amorphous InZnO_x (In/Zn = 1/2), O atom (bonded to 2 In and 2 Zn; 2.75 Å from the defect) at interstitial H (charge -1; as H on metal; nearest metals Zn at 1.6 Å, In at 1.8 Å, Zn at 2.3 Å, Zn at 3.3 Å and In at 3.4 Å) by DFT (r2SCAN) (remark: not checked against measurements; a learned potential made the glass; usually not the lowest form at this charge; without the cell's charged background, about 0.2 eV higher per unit of positive charge; with the core hole its sign may differ) => initial-state O 1s binding-energy shift (relative to its element's mean in the defect-free film) -0.08 eV, initial-state O 1s binding-energy shift (relative to the same atom without the defect) -0.18 eV
amorphous In-Ga oxide (In:Ga = 1:2), O atom (bonded to 1 In and 2 Ga; 2.63 Å from the defect) at an O vacancy holding one H (charge +1; as H on metal; the missing O was bonded to 3 Ga; nearest metals Ga at 1.7 Å, Ga at 1.9 Å, Ga at 2.2 Å, In at 3.2 Å and Ga at 3.7 Å) by DFT (r2SCAN) (remark: not checked against measurements; a learned potential made the glass; includes a lasting rearrangement of the glass; without the cell's charged background, about 0.2 eV higher per unit of positive charge; with the core hole its sign may differ) => initial-state O 1s binding-energy shift (relative to its element's mean in the defect-free film) 0.17 eV, initial-state O 1s binding-energy shift (relative to the same atom without the defect) 0.14 eV
amorphous GaZnO_x (Ga/Zn = 5/1), O atom (of a hydroxyl; neighbours Ga at 1.85 Å (which has 4 O), Zn at 2.12 Å (4 O); H at 0.982 Å; 0.98 Å from the defect) at interstitial H (charge +1; as a hydroxyl; nearest metals Ga at 2.3 Å, Zn at 2.4 Å, Zn at 2.8 Å, Ga at 3.0 Å and Ga at 3.3 Å) by DFT (r2SCAN) (remark: not checked against measurements; a learned potential made the glass; without the cell's charged background, about 0.2 eV higher per unit of positive charge; with the core hole its sign may differ) => initial-state O 1s binding-energy shift (relative to its element's mean in the defect-free film) 0.50 eV, initial-state O 1s binding-energy shift (relative to the same atom without the defect) 0.95 eV
amorphous In-Ga-Zn oxide (In:Ga:Zn = 3:2:1), O atom (bonded to 2 Ga and 1 Zn; 3.86 Å from the defect) at interstitial H (charge -1; as H on metal; nearest metals Zn at 1.7 Å, Zn at 1.8 Å, Ga at 3.1 Å, Zn at 3.1 Å and Ga at 3.2 Å) by DFT (r2SCAN) (remark: not checked against measurements; a learned potential made the glass; usually not the lowest form at this charge; without the cell's charged background, about 0.2 eV higher per unit of positive charge; with the core hole its sign may differ) => initial-state O 1s binding-energy shift (relative to its element's mean in the defect-free film) -0.59 eV, initial-state O 1s binding-energy shift (relative to the same atom without the defect) -0.06 eV
amorphous GaZnO_x (Ga/Zn = 1/1), O atom (bonded to 1 Ga and 3 Zn; 2.93 Å from the defect) at interstitial H (charge -1; as H on metal; nearest metals Zn at 1.6 Å, Ga at 1.8 Å, Zn at 2.4 Å, Ga at 3.0 Å and Zn at 3.1 Å) by DFT (r2SCAN) (remark: not checked against measurements; a learned potential made the glass; usually not the lowest form at this charge; without the cell's charged background, about 0.2 eV higher per unit of positive charge; with the core hole its sign may differ) => initial-state O 1s binding-energy shift (relative to its element's mean in the defect-free film) -0.46 eV, initial-state O 1s binding-energy shift (relative to the same atom without the defect) -0.09 eV
amorphous InZnO_x (In/Zn = 2/1), O atom (bonded to 2 In and 2 Zn; to 2 In and 1 Zn without the defect; 2.96 Å from the defect) at two interstitial H from a split H2 (charge 0; as one H on metal and a hydroxyl; the metals nearest to either H are Zn at 1.6 Å, Zn at 1.7 Å, In at 2.6 Å, Zn at 2.6 Å and In at 2.6 Å) by DFT (r2SCAN) (remark: not checked against measurements; a learned potential made the glass; with the core hole its sign may differ) => initial-state O 1s binding-energy shift (relative to its element's mean in the defect-free film) -0.41 eV, initial-state O 1s binding-energy shift (relative to the same atom without the defect) 0.00 eV
amorphous Ga-Zn oxide (Ga:Zn = 2:1), O atom (neighbours Ga at 1.81 Å (which has 4 O), Ga at 1.84 Å (5 O), Zn at 2.06 Å (4 O)), defect-free, quenched sample 8 by DFT (r2SCAN) (remark: not checked against measurements; a learned potential made the glass) => initial-state O 1s binding-energy shift (relative to its element's mean in the defect-free film) -0.14 eV